| formula | space group | case | method | density of states within about 0.4 eV of the Fermi level [states/eV per atom] |
|---|---|---|---|---|
| Se$_{8}$TaW$_{3}$ | P$\bar{6}$m2 | neutral Se monovacancy (V$_{Se}$) (site 2 of 4), 36-atom supercell | GFN1-xTB (tight binding) | 0.293 |